{"compound": "VxHf1−xB2 (x = 0.75)", "space_group": "P6/mmm, No. 191", "system": "randomly mixed alloy", "method": "r²SCAN", "average vanadium–boron nearest-neighbour (NN) separation [Å]": 2.34, "average hafnium–boron nearest-neighbour (NN) separation [Å]": 2.39}
{"compound": "TixV1−xAu4 (x = 0.25)", "space_group": "I4/m, No. 87", "system": "randomly mixed alloy", "method": "r²SCAN", "average titanium–gold nearest-neighbour (NN) separation [Å]": 2.87, "average vanadium–gold nearest-neighbour (NN) separation [Å]": 2.87}
{"compound": "VxTa1−xB2 (x = 0.75)", "space_group": "P6/mmm, No. 191", "system": "randomly mixed alloy", "method": "r²SCAN", "average vanadium–boron nearest-neighbour (NN) separation [Å]": 2.32, "average tantalum–boron nearest-neighbour (NN) separation [Å]": 2.36}
{"compound": "Al1−xPtx (x = 0.508)", "space_group": "Fm-3m, No. 225", "system": "randomly mixed alloy", "method": "r²SCAN", "⟨dNN(Al–Al)⟩ [Å]": 2.88, "average aluminum–platinum nearest-neighbour (NN) separation [Å]": 2.69, "⟨dNN(Pt–Pt)⟩ [Å]": 2.91}
{"compound": "MgTe1−xSex (x = 0.896)", "space_group": "P63mc, No. 186", "system": "randomly mixed alloy", "method": "r2SCAN+rVV10", "average magnesium–tellurium nearest-neighbour (NN) separation [Å]": 2.75, "average magnesium–selenium nearest-neighbour (NN) separation [Å]": 2.57}
{"compound": "Mn0.5Zn0.5Ni", "space_group": "Pm-3m", "system": "random alloy", "method": "r²SCAN", "average manganese–nickel nearest-neighbour (NN) separation [Å]": 2.50, "average zinc–nickel nearest-neighbour (NN) separation [Å]": 2.49}
{"compound": "Ni3Pt0.25Al0.75", "space_group": "Pm-3m, No. 221", "system": "randomly mixed alloy", "method": "r²SCAN", "average nickel–platinum nearest-neighbour (NN) separation [Å]": 2.54, "average nickel–aluminum nearest-neighbour (NN) separation [Å]": 2.50}
{"compound": "GexAg1−xS (x = 0.938)", "space_group": "Pnma, No. 62", "system": "randomly mixed alloy", "method": "r2SCAN+rVV10", "average germanium–sulfur nearest-neighbour (NN) separation [Å]": 2.41, "average silver–sulfur nearest-neighbour (NN) separation [Å]": 2.67}
{"compound": "ZnSixGe1−xN2 (x = 0.5)", "space_group": "Pna21, No. 33", "system": "randomly mixed alloy", "method": "r²SCAN", "average silicon–nitrogen nearest-neighbour (NN) separation [Å]": 1.75, "average germanium–nitrogen nearest-neighbour (NN) separation [Å]": 1.85}
{"compound": "VxTi1−xO2 (x = 0.75)", "space_group": "C2/m, No. 12", "system": "randomly mixed alloy", "method": "r2SCAN+U", "average vanadium–oxygen nearest-neighbour (NN) separation [Å]": 1.90, "average titanium–oxygen nearest-neighbour (NN) separation [Å]": 1.92}
{"compound": "CuxAg1−xAlTe2 (x = 0.75)", "space_group": "I-42d, No. 122", "system": "randomly mixed alloy", "method": "r2SCAN+rVV10", "average copper–tellurium nearest-neighbour (NN) separation [Å]": 2.58, "average silver–tellurium nearest-neighbour (NN) separation [Å]": 2.74}
{"compound": "PtCu2.25Fe0.75", "space_group": "Pm-3m, No. 221", "system": "randomly mixed alloy", "method": "r²SCAN", "average platinum–copper nearest-neighbour (NN) separation [Å]": 2.62, "average platinum–iron nearest-neighbour (NN) separation [Å]": 2.61, "⟨dNN(Cu–Cu)⟩ [Å]": 2.61, "average copper–iron nearest-neighbour (NN) separation [Å]": 2.64, "⟨dNN(Fe–Fe)⟩ [Å]": 2.61}
{"compound": "CoxGa1−xPt3 (x = 0.25)", "space_group": "Pm-3m, No. 221", "system": "randomly mixed alloy", "method": "r²SCAN", "average cobalt–platinum nearest-neighbour (NN) separation [Å]": 2.75, "average gallium–platinum nearest-neighbour (NN) separation [Å]": 2.76}
{"compound": "Sr(GdxY1−x)2O4 (x = 0.625)", "space_group": "Pnma, No. 62", "system": "randomly mixed alloy", "method": "r²SCAN", "average gadolinium–oxygen nearest-neighbour (NN) separation [Å]": 2.33, "average yttrium–oxygen nearest-neighbour (NN) separation [Å]": 2.30}
{"compound": "(GaxAl1−x)2O3 (x = 0.75)", "space_group": "C2/m, No. 12", "system": "randomly mixed alloy", "method": "r²SCAN", "average gallium–oxygen nearest-neighbour (NN) separation [Å]": 1.93, "average aluminum–oxygen nearest-neighbour (NN) separation [Å]": 1.87}
{"compound": "BaZrxBi1−xO3 (x = 0.25)", "space_group": "Pm-3m, No. 221", "system": "randomly mixed alloy", "method": "r²SCAN", "average zirconium–oxygen nearest-neighbour (NN) separation [Å]": 2.11, "average bismuth–oxygen nearest-neighbour (NN) separation [Å]": 2.21}